Computed values

r²SCAN run on Ag₆Au₈Pt in R-3 finished: cell volume per atom = 18 Å^3/atom
HSEsol+SOC run on (110)-oriented GaIrMgTi surface in F-43m, 6.6 Å film finished: calculated E_gap = 0.0 eV